Calculated properties

Within HSE, a complex of a substitutional Ge impurity and a substitutional Se impurity (GeSi–SeSi) in Si (+1 charge state, S = 1/2, near-C3v symmetry) (remark: probably depends on the cell's size) is found to have a spin population summed over all Ge atoms of 0.14 electrons, a spin population summed over all Se atoms of 0.03 electrons and a spin population summed over all Si atoms of 0.83 electrons.
Ga on Si's site next to Ga on Si's site in alpha-quartz SiO2 [P3221] (in its lowest form at each charge) was studied in HSE (remark: not checked against measurements), where its charge-state transition level (0/1-) referenced to the VBM equals 1.47 eV, its pressure coefficient of ε(0/-1) − E_V equals -46 meV/GPa and its d[E_C − ε(0/-1)]/dP equals 151 meV/GPa.
The ligand transfer F* + SiCl3(CH3) → Cl* + SiFCl2(CH3), which hands Cl to a top Zr atom (originally bonded to 5 F and 3 O) on surface-fluorinated monoclinic ZrO2(-111) (F coverage: 18.0 atoms/nm²) (surface area of 1.33 nm² per cell) was studied in r²SCAN+rVV10 (remark: the starting site has a lower form; the surface is metastable, as it has a lower form), where its r(Cl–Zr) for the newly formed bond, product equals 2.36 angstrom.
Within r²SCAN+rVV10, a substrate-free film of 6 cation layers cut parallel to (10-10) from a wurtzite-type ZnO crystal (P63mc) (2x1 cell, bare film, Mg-doped at 1 Zn sites, cell area 34 Å², dopants at the surface cation sites) (remark: not checked against measurements; the k-mesh can miss a band edge) is found to have an IP (surface near the dopants) of 5.91 eV, an ionization potential on the side away from the dopants of 5.92 eV, an EA (surface nearest the dopants) of 4.77 eV, an electron affinity (E_vac − E_C), far face of 4.78 eV and a calculated band gap E_g (counting any surface states) of 1.14 eV.
The 12 O atoms (those within 4 Å of the defect) at interstitial H (charge -1; as H on metal; nearest metals Ga at 1.5 Å, Ga at 2.2 Å, Ga at 2.7 Å, Ga at 2.8 Å and Ga at 2.9 Å) in Ga2O3 in the amorphous phase was studied in r²SCAN (remark: not checked against measurements; a learned potential made the glass; usually not the lowest form at this charge; without the cell's charged background, about 0.2 eV higher per unit of positive charge), where its mean O 1s ΔBE (initial state, same atoms, defective minus defect-free) equals 0.01 eV.
the reaction AlH(CH3)2* → Al(CH3)2* + H* on Al/Co-terminated CoAl(110) precovered with 6.6 CO per nm² (0.91 nm² cell) was studied in r²SCAN+rVV10//rev-vdW-DF2 (remark: the same calculation in rev-vdW-DF2 missed its lab check on clean surfaces' barriers; only an estimate, as no saddle converged; the slab's lower magnetic state isn't used), where its activation energy from the adsorbed reactant equals 0.21 eV, its reverse activation barrier from the separately adsorbed products equals 0.50 eV, its transition-state level on the energy profile, with the gas-phase reactant as zero equals -2.18 eV and its coverage-induced shift of the transition-state energy from its clean-surface value, both relative to the gas phase equals 0.64 eV.
A Ge vacancy (charge -2; 7.7 Å into the Si0.75Ge0.25 from the interface; nearest its centre are Si at 1.2 Å, Ge at 2.1 Å and Si at 2.1 Å) in a stack of SiO2 on Si0.75Ge0.25(001) pseudomorphic to Si was studied in PBEsol on HSE06 geometries (remark: atoms' shifts narrowly missed their lab check; one small model of the interface; the alloy is an ordered stand-in), where its initial-state contribution to the defect-induced Si 2p binding-energy shift ΔE_B, averaged over 3 atoms 3.9 Å from the defect center (algebraically higher of 2 distinct shifts at that distance) equals -0.60 eV and its defect-induced initial-state Si 2p CLS of a single atom at 4.4 Å from the centre of the defect equals -0.49 eV.
The recoil ejection of AlF2 from the surface of rearranged form of amorphous Al2O3 with F, then modified (O replaced by 2 F: 0.9 per nm²) (kick along the outward normal to the group AlF2 as a whole, which has 2 Al-O bonds to the surface and whose Al lies 1.32 Å below the highest atom, 1.11 nm² cell at 0 K) was studied in r²SCAN molecular dynamics (remark: not checked against measurements; a learned potential made the glass), where its estimated asymptotic outward kinetic energy of AlF2 for an initial recoil energy of 15.64 eV equals 0.13 eV and its estimated asymptotic outward kinetic energy of AlF2 for an initial recoil energy of 17.38 eV equals 3.43 eV.
BAs (F-43m) with 6.25% of the B atoms replaced by Be (2.3×10²¹ cm⁻³) (neutral dopants in a periodic supercell, undoped r2SCAN lattice parameters, without SOC) was studied in HSE06 on r²SCAN geometries (remark: not checked against measurements), where its Fermi level depth below the valence band maximum (undoped host, rigid-band approximation, same hole concentration) equals 0.592 eV and its DOS at the Fermi level in the rigid-band approximation (undoped host, same hole density) equals 6.4e+21 per eV per cm³.
Within rev-vdW-DF2 on r²SCAN+rVV10 geometries, the reaction Si-C + HCl → Si-Cl + H-C of one molecule with one Si-C bond in amorphous hydrogenated silicon carbide (a-SiC:H) containing 42 at.% hydrogen (Si40C44H60 model) (at one 1.9 Å bond chosen for a low-lying TS, where the attacked Si has 4 C neighbors and the leaving C has 4 Si, at 84°, 104° and 136° to the bond) (remark: barely checked against measurements; the glass is a bond-switching model; probably about 0.2 eV too low, to judge by coupled cluster on molecules; the highest of 2 saddles) is found to have an energy of the activated complex relative to the free gas and the bare glass of 0.45 eV and a ΔE‡ relative to the molecule's lowest minimum beside the bond of 0.63 eV.
the aqueous-solution reaction CH3C(O)OOH + SiF3(Ge(SiH3)3) ⇌ CH3COOH + SiF3(OGe(SiH3)3), read left to right (solutes in molecular (undissociated) form, 1 M in pure water, implicit solvation only) was studied in PBE0-D3(BJ)/SMD//B3LYP-D4 (remark: checked against only a few measurements), where its change in Gibbs energy on reaction at 25 °C equals -424.2 kJ/mol.
Within HSE06 ΔSCF on r²SCAN+rVV10 geometries, a surface Ti atom (bonded to 5 O, and to N of the adsorbate; 0.6 Å below the adsorbate-free surface's top heavy atom) beside intact adsorbed SiMe3(NMe2) on clean (101) face of TiO2 in the anatase structure (0.86 nm⁻² coverage) (remark: its lab check passed, but had no case like this; its calibration, in a metal, may not carry over; less sure, as electrons probably drifted into a level that the hole pulls down; less sure for a transition metal in a compound) is found to have an E_B(Ti 2p3/2) (adsorbate-free surface E_vac = 0, calibrated to one experimental line) of 463.60 eV.
the reaction Co(tmeda)Cl2* → Co(CH3N(CH2)CH2CH2N(CH3)CH3)Cl2* + H* on Co/Si-terminated CoSi(100) precovered with 2.6 N(CH3)2 per nm² (1.56 nm² cell, tmeda: tetramethylethylenediamine) was studied in optB88-vdW//rev-vdW-DF2 (remark: the same calculation in rev-vdW-DF2 missed its lab check on clean surfaces' barriers; the barrier may be far too high, as the path may not begin at the reactant's lowest pose; the clean surface was searched harder than the layer; it binds differently on the clean surface), where its coverage-induced shift of the transition-state energy from its clean-surface value, both relative to the gas phase equals 1.74 eV.
Within r²SCAN, Cl replacing Cu at the Σ5 (310) symmetric tilt boundary about [001] in the θ phase CuAl2 (one segregated atom for every 0.91 nm² of boundary) (remark: not checked against measurements) is found to have a free-surface segregation energy from its most stable form, off the lattice sites beside an empty Cu site, in bulk CuAl2 (negative if bound) (solute at its most stable site on either fracture surface) of -4.02 eV.
A N atom occupying an O lattice site (NO) in rutile GeO2 (spin-polarized, total moment 1 μB at charge state 0 and 0 μB at charge state -1) was studied in DD-r²SCAN, where its charge-state transition level (0/1-) referenced to the VBM equals 2.99 eV and its charge-state transition level (0/1-) under the CBM equals 2.01 eV.
Within G0W0@ωB97X-D3(BJ)//ωB97X-D3(BJ), gaseous CoCl2(tmeda) (name: dichloro(tetramethylethylenediamine)cobalt) (remark: not checked against measurements) is found to have an ionization energy of occupied level 43, counted from the highest, degenerate levels grouped of 23.6 eV, an ionization energy of occupied level 44, counted from the highest, degenerate levels grouped of 23.7 eV, an ionization energy of occupied level 45, counted from the highest, degenerate levels grouped of 25.2 eV, an ionization energy of occupied level 46, counted from the highest, degenerate levels grouped of 29.5 eV and an ionization energy of occupied level 47, counted from the highest, degenerate levels grouped of 30.0 eV.
the gas-phase reaction CoCp(CO)2 + Si(OH)(OSiH3)3 → Co(OH)(CO)2 + Si(OSiH3)3(cyclo[CHCHCHCHCH]) (second reactant: a molecular model of a lone silanol; surface modeled: silica) was studied in PBE0-D3(BJ)//ωB97X-D3(BJ) (remark: not checked against measurements; another of the model's groups binds in the highest saddle, which may lie too low), where its enthalpy barrier at 298 K with respect to the free reactants on the singlet potential energy surface equals 250.3 kJ/mol.
Within r²SCAN on HSE06 geometries, Ca on Si's site in 4H-SiC [P63mc] (4H polytype, charge 0, spin 1, on the quasi-cubic site of Si, about Cs symmetry) is found to have a spin population summed over all C atoms of 1.81 electrons, a spin population summed over all Ca atoms of 0.14 electrons and a spin population summed over all Si atoms of 0.04 electrons.
Within DFT-LDA, wurtzite Zn0.67Mg0.33O with Ca on 16.7% of the cation sites (stress-free, one quasi-random Zn24Mg16Ca8O48 cell, single domain) (remark: the same calculation in r2SCAN+rVV10 missed its lab check) is found to have a d33 of 37.2 pm/V, a d31 of -15.2 pm/V, a d15 of -10.6 pm/V and an effective piezoelectric coefficient d33,f of a clamped film along c of 13.43 pm/V.
Within HSE06 ΔSCF on r²SCAN geometries, a complex of an In atom occupying a Hf lattice site and a Cu interstitial defect (In_{Hf}–Cu_{i}) in monoclinic HfO2 (charge 0, atom: O with 1 Cu at 2.05 Å, 3 Hf at 2.18 to 2.28 Å and 1 In at 2.31 Å, 2.1 Å from the defect) (remark: such values missed their lab check) is found to have an O 1s binding energy shift with respect to the corresponding site in the pristine bulk of 0.06 eV and an O 1s binding energy minus its site-averaged value in the defect-free lattice of 0.32 eV.
Within DD-r²SCAN, a complex of a C atom occupying a N lattice site and a Zn atom occupying an Al lattice site (CN–ZnAl) in AlN (most stable configuration of each charge state) (remark: the pair may not be bound; not checked against measurements) is found to have a lowest eigenvalue of the elastic dipole tensor in charge state -2, with the Fermi level at the VBM (positive for lattice expansion) of -2.6 eV, an intermediate principal value of the elastic dipole tensor (positive = expansive) for charge state -2, Fermi level at the VBM of 20.9 eV and a P_max(q = -2, E_F = E_VBM), largest eigenvalue of the elastic dipole tensor (positive = expansion) of 20.9 eV.
an interstitial O atom close to the interface of amorphous Al2O3 with single-layer MoS2 (a-Al2O3, 2.1 Å from interface 1, neighbours 1 Al + 1 O at q = +2, 2 Al + 1 H at q = -2) was studied in HSE06+D3(BJ) (remark: one site in one model; shallow levels aren't counted; includes a wider rearrangement of the stack; the defect moves or rebonds away from this site), where its most stable charge state for E_F at the valence band maximum of monolayer MoS2 equals 2 e and its ground-state defect charge q with ε_F at the monolayer MoS2 conduction-band minimum equals -2 e.
Within one-shot HSE06 on r²SCAN+rVV10 orbitals and geometries, a freestanding (101)-oriented tetragonal ZrO2 (P42/nmc) thin film with a thickness of 6 cation layers (indexed on a 3.6 × 3.6 × 5.2 Å cell, with 2 H2O taken up on each face, doped with 2 Y for Zr and 1 O vacancy per 45 Å² cell, dopants in the second cation layer) (remark: not checked against measurements; includes a lasting rearrangement of the host; sensitive to the arrangement of H; the k-mesh can miss a band edge) is found to have an IP (surface near the dopants) of 6.93 eV, an ionization potential on the side away from the dopants of 7.69 eV, an EA (surface nearest the dopants) of 1.39 eV, an electron affinity (E_vac − E_C), far face of 2.16 eV and a calculated band gap E_g (counting any surface states) of 5.53 eV.
SiH3N(CH3)2 adsorbed on Si-terminated Mo3Si(110) precovered with 14.8 F per nm² (1.35 nm² cell) was studied in RPBE//rev-vdW-DF2 (remark: the same calculation in rev-vdW-DF2 missed its lab check on clean surfaces; the surface itself rearranges; the layer rearranges into a lower form than its reference; an adsorbed state may be short-lived; it may split as it lands; may include a further rebuilding of the surface), where its adsorption energy, with more negative values meaning stronger binding equals 0.46 eV.
An O atom (bonded to 3 In and 1 Zn; 3.05 Å from the defect) at interstitial H (charge -1; as a hydroxyl; nearest metals Zn at 2.4 Å, Zn at 2.5 Å, In at 2.7 Å, In at 3.0 Å and Zn at 3.1 Å) in amorphous InGaZnO_x (In/Ga/Zn molar ratio 5/1/3) was studied in r²SCAN (remark: not checked against measurements; a learned potential made the glass; it may ionize in a larger cell; metals trap two of the electrons, and in HSE06 such forms are almost never as stable as charge +1; without the cell's charged background, about 0.2 eV higher per unit of positive charge; with the core hole its sign may differ), where its initial-state O 1s binding energy relative to the average for oxygen in the defect-free film equals -0.37 eV and its initial-state O 1s core-level shift (CLS) from the same atom's binding energy in the pristine structure equals -0.26 eV.
The reaction Hf(TMEDA)* + 4 F* → Hf vacancy + HfF4(TMEDA)(g) (TMEDA = tetramethylethylenediamine) at a top Hf atom (originally bonded to 6 F) on glassy HfOF2 (surface area of 1.39 nm² per cell) was studied in ωB97M-V//r²SCAN+rVV10 (remark: not checked against measurements; one site of one small amorphous model), where its energy change on desorption of the etch product equals 3.13 eV.
Within transition-state theory with Eckart tunneling on ωB97M-V//ωB97X-D3(BJ), the gas-phase insertion MoH2(EtCp)2 + SiH2 → MoH(EtCp)2(SiH3) (remark: this method missed its lab check on rates; in ωB97M-V at 300 °C it's limited by collisions, so only an upper bound; overstated, as the saddle lies below the reactants; may be far slower at low pressure) is found to have a log10 of the high-pressure-limit rate constant (cm³ molecule⁻¹ s⁻¹) at 100 °C of -9.4, a log10 of the high-pressure-limit rate constant (cm³ molecule⁻¹ s⁻¹) at 200 °C of -9.3, a log10 of the high-pressure-limit rate constant (cm³ molecule⁻¹ s⁻¹) at 300 °C of -9.3 and a log10 of the high-pressure-limit rate constant (cm³ molecule⁻¹ s⁻¹) at 400 °C of -9.5.
A substitutional F impurity (FTe) in trigonal Te [P3121] was studied in HSE (remark: an unsure finite-size correction; a charge may not be stable; this method missed its lab check on levels), where its zero-phonon line energy E_ZPL for capture of an electron by the defect with charge 0 equals 0.35 eV and its classical energy barrier to non-radiative electron capture by the defect in charge state 0 equals 0.01 eV.
Within r²SCAN+rVV10, the etch reaction ZrO2(s) + 4 Htfac(g) → Zr(tfac)4(g) + 2 H2O(g) (tfac = trifluoroacetylacetonate) of ZrO2 (bulk) [P21/c] is found to have a net reaction energy per atom removed of -0.42 eV.
Within RPBE on rescaled r²SCAN geometries, a freestanding 1.21 nm thick membrane with (110) surface orientation, made of Rh [Fm-3m] (thickness: 9 atomic layers, top-side adsorbate: ordered H at 9.8 atoms/nm², temperature: 300 K, transport direction: [001]) (remark: not checked against measurements; functionals differ widely on its moments) is found to have a G_ball/W (ΔE_F = -0.2 eV) of 18.3 G₀/nm, a G_ball/W (ΔE_F = -0.1 eV) of 19.0 G₀/nm, a G_ball/W (ΔE_F = +0.1 eV) of 20.1 G₀/nm and a G_ball/W (ΔE_F = +0.2 eV) of 22.7 G₀/nm.
Interstitial K in α-TeO2 [P41212] was studied in DD-RSH-CAM (remark: this charge state isn't settled), where its shortest K–O separation, defect charge +1 equals 2.37 angstrom and its shortest K–O separation, defect charge -1 equals 2.48 angstrom.
A Ga atom (with a share of the trapped electrons; neighbours O at 1.89, 1.92 and 2.00 Å; nearest metal In at 2.75 Å; 1.61 Å from the defect) at an O vacancy with one H 2.3 Å away (charge -1; as H on metal; the missing O was bonded to 1 In, 2 Ga and 1 Zn; the metals nearest to the vacant site are Ga at 1.6 Å, In at 1.7 Å, Ga at 2.5 Å, Zn at 2.6 Å and In at 3.7 Å) in amorphous InGaZnO_x (In/Ga/Zn molar ratio 1/2/1) was studied in r²SCAN (remark: a learned potential made the glass; metals trap two of the electrons, and in HSE06 such forms are almost never as stable as charge +1), where its excess s-electron population in the atomic sphere over that of the same atom in the absence of the defect equals 0.10.